DFT results

polar orthorhombic (Pca21) ZrO2 with Ho on 12.5% of the cation sites and compensating vacancies on 3.12% of the O sites, stress-free, one quasi-random Zr28Ho4O62 cell
functional: r2SCAN+rVV10
remark: a more distorted form of the stress-free polar phase is lower
average Bader charge per Ho atom: 2.21 e
average Bader charge per Zr atom: 2.68 e
average Bader charge per O atom: -1.35 e